{"compound": "Sn4ZnTe5", "space_group": "I4, no. 79", "method": "r2SCAN", "calculated bandgap [eV]": 0.00}
{"compound": "Ge3Si4C3", "space_group": "Cm, no. 8", "method": "HSE06", "average volume per atom [A^3/atom]": 14.2}
{"compound": "LaMn2SiN", "space_group": "Cmcm", "system": "+1.5% uniaxial strain along [100], other dimensions held", "method": "PBEsol", "net magnetic moment μ [Bohr magnetons per atom]": 0.00}
{"compound": "ScBN2", "space_group": "C2/m", "system": "+1% uniaxial strain along [100]", "method": "rev-vdW-DF2", "average DOS within approximately ±0.2 eV of the Fermi level [states/eV per atom]": 0.122}